| formula | space group | method | ρ(300 K) [uOhm cm] |
|---|---|---|---|
| SrPd2SiAs | I4mm | DFT (r2SCAN) | 26.8 |